{"formula": "SnGe2C", "sg": "P-6m2", "case": "neutral Ge-on-Sn antisite, 32-atom cell, from the pure elements", "xc": "SG4", "remark": "doubtful: it includes the strain energy of another functional's geometry", "formation energy [eV]": 0.5}
{"formula": "UWB4", "sg": "Cmmm, #65", "xc": "HSE06 hybrid DFT", "theoretical band gap [eV]": 0.0}
{"formula": "Ga4TeS3", "sg": "P3m1, #156", "case": "neutral tellurium-on-sulfur antisite defect (site 1 of 3), 32-atom cell, chemical potentials of the pure elements", "xc": "r2SCAN+D3(BJ)", "formation energy [eV]": 0.9}
{"formula": "PdAu3Al", "sg": "C2/m, #12", "xc": "HSE06 hybrid DFT", "density of states within about 0.2 eV of the Fermi level [states/eV per atom]": 0.238}
{"formula": "Cu8SiGe", "sg": "P4/m, #83", "xc": "HSEsol", "theoretical band gap [eV]": 0.0}
{"formula": "MnFe4", "sg": "Fmmm, #69", "case": "(0 1 0) surface, film thickness 3.9 Å", "xc": "AM05", "remark": "doubtful", "density of states within about 0.2 eV of the Fermi level [states/eV per atom]": 1.063, "spin polarisation near the Fermi level [%]": -21.62, "largest spin moment on one atom [μB]": 2.502}
{"formula": "HfZrMo4O16", "sg": "C2/m, #12", "xc": "SG4", "remark": "doubtful: it includes the strain energy of another functional's geometry", "energy of mixing from ZrMo2O8 and HfMo2O8 in the C2/m structure [meV/atom]": 0.018}
{"formula": "Sc4PtAu3", "sg": "Pmmm, #47", "case": "neutral gold vacancy (8-fold site), calculated in a cell of 32 atoms", "xc": "r2SCAN meta-GGA", "density of states within about 0.4 eV of the Fermi level [states/eV per atom]": 0.680}
{"formula": "Ge2Si3", "sg": "C2/c", "case": "(001) surface, 9.3 Å film, hydrogen-capped", "xc": "N12-SX", "electron affinity [eV]": 3.0}
{"formula": "Ti2Sn3S4Se6", "sg": "Cm", "xc": "r2SCAN-L", "remark": "doubtful", "hole mass (harmonic mean over directions) [m_e]": 0.421}
{"formula": "WMoCuAl5", "sg": "P4/mmm, #123", "case": "neutral molybdenum vacancy, 32-atom cell, chemical potentials of the pure elements", "xc": "MACE-MPA-0 (machine-learned potential)", "formation energy [eV]": 1.3}
{"formula": "La2Pd4Al3Si", "sg": "P-4m2, #115", "case": "neutral aluminum-on-lanthanum antisite defect, calculated in a cell of 30 atoms", "xc": "r2SCAN meta-GGA", "mean outward shift of the defect site's first shell of neighbours [Å]": -0.022, "largest shift of a host atom [Å]": 0.140}
{"formula": "Ba3Zn2Sn2", "sg": "C2/m, #12", "case": "aluminum dopant on a zinc site, on 1 of 8 sublattice sites", "xc": "HSE06 hybrid DFT", "substitution energy [eV]": 0.1}
{"formula": "HfWTi3C5", "sg": "R3m", "case": "neutral Ti vacancy (site 3 of 3), 40-atom cell, from the pure elements", "xc": "r2SCAN meta-GGA", "formation energy [eV]": 9.3}
{"formula": "InB4N4P", "sg": "R3m, #160", "case": "neutral nitrogen-on-phosphorus antisite defect, 40-atom cell, chemical potentials of the pure elements", "xc": "DFT (PBEsol)", "formation energy [eV]": -1.6}
{"formula": "AgZnPS4", "sg": "I-4", "xc": "DFT-LDA", "remark": "doubtful: it includes the strain energy of another functional's geometry", "formation energy [eV per atom]": -0.5}
{"formula": "V3W", "sg": "Fm-3m", "case": "(110) surface, 10.6 Å film", "xc": "r2SCAN+SOC", "work function [eV]": 4.9}
{"formula": "TaWCo4", "sg": "P-3m1, #164", "case": "(10-10) surface, film thickness 8.1 Å", "xc": "r2SCAN meta-GGA", "work function [eV]": 4.4}
{"formula": "YCu2Zn", "sg": "Pnma", "case": "(100) surface, 3.4 Å film", "xc": "HSE12+SOC", "remark": "doubtful", "density of states within about 0.2 eV of the Fermi level [states/eV per atom]": 0.507}
{"formula": "YPd6Zn5", "sg": "Cmmm, #65", "case": "(0 1 0) surface, film thickness 6.2 Å", "xc": "r2SCAN meta-GGA", "mean distance to the nearest neighbour [Å]": 2.669, "distance between the film's outermost nuclei [Å]": 4.516, "shortest distance between two atoms [Å]": 2.615}
{"formula": "Ti3Nb2", "sg": "I4/mmm, #139", "case": "(0 0 1) surface, film thickness 14.5 Å", "xc": "rev-vdW-DF2", "density of states within about 0.2 eV of the Fermi level [states/eV per atom]": 1.761}
{"formula": "FeF2", "sg": "C2/m", "case": "(100) surface, 7.7 Å film", "xc": "DFT-LDA", "remark": "not the ground state", "net magnetic moment [μB per atom]": 1.3}
{"formula": "FeCo4NiPd2", "sg": "Cm, #8", "xc": "BEEF-vdW", "density of states within about 0.4 eV of the Fermi level [states/eV per atom]": 1.053, "spin polarisation near the Fermi level [%]": -72.69, "largest spin moment on one atom [μB]": 2.840}
{"formula": "Ag2O3", "sg": "Fdd2", "case": "(110) surface, 16.2 Å film", "xc": "DFT-LDA", "remark": "doubtful: the gap is so narrow that the bands may be crossed or inverted", "theoretical band gap [eV]": 0.1}